According to r²SCAN+rVV10, a shorted capacitor of tetragonal (P42/nmc) ZrO2 (100) between Ir(110) electrodes (8 cation planes thick, clamped to the polar phase's lattice, pseudocubic indices, fourfold axis in the plane along the polar phase's long axis, fcc Ir strained to fit the film, abrupt single-domain model, at the wider of its two interfaces) (remark: not checked against measurements; the film reconstructed here) has a surface density of contacts between the film's O and the electrode's Ir of 7.5 per nm², a d_min(O_film–Ir_electrode) of 1.99 Å, an average O(film)–Ir(electrode) contact distance of 2.02 Å, a surface density of contacts between the film's Zr and the electrode's Ir of 15.0 per nm², a d_min(Zr_film–Ir_electrode) of 2.84 Å and an average Zr(film)–Ir(electrode) contact distance of 3.18 Å.